Calculated properties

formula; space group; system; functional; Ta magnetic moment [μB]
IrAl; Pm-3m; Ta_Ir center; PBEsol on r2SCAN geometries; 0